1. Rb6AlSb3 (P21/m): DFT (r2SCAN) (remark: The slope is steeper than 3 meV/K, far beyond any that we have tested, so it's doubtful; By 300 K the gap moves by over half of itself, which is too much for a theory of second order) average polar phonon energy 12 meV, mean phonon frequency 11 meV